* protonolysis reaction SiHI2NH2(g) + NH3(g) → SiI2(NH2)2(g) + H2(g): ωB97M-V//ωB97X-D3(BJ) enthalpy change of the reaction at 298 K -66.1 kJ/mol, ΔG_rxn (100 °C, 1 bar) -50.7 kJ/mol, ΔG_rxn (200 °C, 1 bar) -47.2 kJ/mol, ΔG_rxn (300 °C, 1 bar) -44.1 kJ/mol, ΔG_rxn (400 °C, 1 bar) -41.4 kJ/mol